DFT results

Nb11VB23H (P1), element: H by r2SCAN, harmonic -> RMS displacement of H along one axis at 298 K (r2SCAN) 0.135 angstrom